Simulation summary

ZrBr4 in P2/c by LDA → calculated band gap 2.64 eV